With PBEsol, we obtain for monoclinic Ga2YBN4 (Pm) an average distance from the Y site to its 4 nearest neighbors of 2.172 Å.
Calculations on GaY5N6 (Cm) with PBE yield an average distance from the Y site to its 4 nearest neighbors of 2.308 Å.
Calculations on monoclinic YGa2Al3N6 (Cm) with PBE yield an average distance from the Y site to its 4 nearest neighbors of 2.187 Å.
With PBEsol, we obtain for monoclinic InY3Al2N6 (Cm) an average distance from the Y site to its 4 nearest neighbors of 2.247 Å.